cubic Y2O3 (space group Ia-3), In on Y's site, on the 8a site with 6 O neighbours at a mean 2.28 Å | DFT-HSE06 | r_min(In–O), charge state q = 0 2.23 Å | off-centre displacement of the In atom at charge 0 0.00 Å | r_min(In–O), charge state q = -2 2.61 Å | off-centre displacement of the In atom at charge -2 0.34 Å